Computed values

DFT-r2SCAN run on trigonal CsK2ScP2O8 [P-3m1, #164], strontium-on-potassium substitution (SrK), 1/4 substitution (remark: doubtful) finished: total magnetization of the cell = 0.440 μB, maximum site-projected spin moment = 0.445 μB
DFT-PBEsol run on zinc-blende InAs [F-43m], neutral As vacancy, 32-atom cell (remark: doubtful) finished: total magnetization of the cell = 0.275 μB, maximum site-projected spin moment = 0.011 μB
DFT-PBEsol run on rhombohedral MgGeSn2O6 [R3, #146], indium-on-tin substitution (InSn) (site 1 of 2), 1/8 substitution finished: total magnetization of the cell = 0.994 μB, maximum site-projected spin moment = 0.093 μB
DFT (LDA) run on beta′-MoO3, iridium-on-molybdenum substitution (IrMo) (site 1 of 2), 1/8 substitution (remark: doubtful: the moment doesn't fit the electron count, so bands are partly filled on this k-mesh) finished: total magnetization of the cell = 2.555 μB, maximum site-projected spin moment = 0.981 μB
PBEsol+SOC run on rhombohedral scandium indium sulfide Sc3InS6 [R3, #146], arsenic-on-sulfur substitution (AsS) (site 2 of 2), x_As = 16.7% (remark: doubtful: the moment doesn't fit the electron count, so bands are partly filled on this k-mesh) finished: total magnetization of the cell = 0.798 μB, maximum site-projected spin moment = 0.245 μB, largest orbital moment magnitude on any atom = 0.002 μB
r²SCAN+rVV10 run on In2GaBP4 [Pm], neutral Li interstitial, 32-atom cell (remark: doubtful: the moment doesn't fit the electron count, so bands are partly filled on this k-mesh) finished: total magnetization of the cell = 0.843 μB, maximum site-projected spin moment = 0.244 μB
DFT-PBEsol run on orthorhombic Y-Fe-In compound Y2FeIn8 [Cmmm, #65], mercury-on-indium substitution (HgIn) (site 2 of 3), 1/24 substitution (remark: doubtful: the cells may be in different spin or electronic states, so their differences needn't come from the stated change) finished: total magnetization of the cell = 0.920 μB
DFT-HSE06 run on Cd5HgS3Se3 [P3m1], Li substituting for Hg, 1 in 4 (remark: doubtful) finished: total magnetization of the cell = 0.000 μB, maximum site-projected spin moment = 0.000 μB